DFT results

Crystal & Symmetry & Theory & Theoretical minimum direct band gap [eV] \\
\hline
TiSn3SSe7 & P3m1 & HSE06+D3(BJ) & 0.960 \\